HfSnS4 (C2/m) / r²SCAN+rVV10 / elastic constant (C46) -15.3 GPa
trigonal NiAuAs2 (No. 164) / r²SCAN / nearest neighbours (Ni–As) 2.44 Å / nearest neighbours (Ni–Au) 2.66 Å
orthorhombic Sr3Mg4Pt4 (No. 71) / r²SCAN / interband ε2 (3 eV) 9.9 / interband ε2 (5 eV) 3.5
tetragonal Y2FeGa (No. 123) / r²SCAN / mean Bader basin volume (Y) 17.0 Å³ / mean Bader basin volume (Fe) 26.0 Å³ / mean Bader basin volume (Ga) 28.4 Å³